First-principles data

gaseous Mn(SiH3)(CO)4⁻ (doublet, anion of: tetracarbonyl(silyl)manganese) was studied in ωB97X-D3(BJ), where its largest C-Mn-Si angle equals 173 degrees.